Computed values

(101) surface of α-cristobalite SiO₂ with 4.9 Q³ silanols/nm², band of the antisymmetric C-H stretch of CH3 bonded to O (2 modes per cell) at the reacting site after the step O-H* + Hf(MeCp)2Me(OMe) → O-Hf(MeCp)2(OMe)* + CH4, 1.6 nm² surface cell; DFT (PBEsol) (remark: the product may have lower forms); average length of the stretching bonds: 1.105 angstrom
clean Si(001)-2×1, band of the Ge-P stretch of PH2 bonded to Ge (one mode per cell) at the reacting site after the step PH3(g) → PH2* + H* (at the two atoms of one dimer (bare Ge and bare Ge)), 2.4 nm² cell; rev-vdW-DF2 (remark: the product may have lower forms); average length of the stretching bonds: 2.357 angstrom